Calculated properties

A Pd interstitial in corundum-type gallium oxide was studied in r2SCAN, where its Q_Bader(Pd), q = +4 equals 1.45 e, its Q_Bader(Pd), q = +3 equals 1.12 e, its Q_Bader(Pd), q = +2 equals 0.87 e, its Q_Bader(Pd), q = +1 equals 0.48 e and its Q_Bader(Pd), q = 0 equals 0.03 e.